Calculations on CaBi2O4 [No. 12] with HSE06 hybrid DFT yield a theoretical band gap of 4.0 eV.

With DFT (PBEsol), we obtain for N-melilite (Y2Si3O3N4) a ρ of 4.34 g/cm³ and a ΔE vs. competing phases of 42 meV per atom.

Calculations on the (100) BaSe2S surface [No. 4] with r2SCAN meta-GGA yield an E_surf of 0.4 J m-2.

Calculations on Pd5Sn2 [No. 72] (compare: mixture) with DFT-LDA yield a volume in the local-density approximation of 15.97 Å³/atom and an E_form calculated within the LDA of -0.522 eV per atom.